Within PBEsol+D3(BJ), dhcp aluminum (0001) (d$_{slab}$ = 11.8 Å) is found to have a γ$_{surf}$ of 1.41 J/m². When Al (Fm-3m) is measured, the mean surface energy is 1.14 J/m² (in ultra high vacuum or helium). The (010) surface of TiMo [Cmmm] (14.0 Å film) was studied in EAM (force field), where its γ$_{surf}$ equals 1.76 J/m².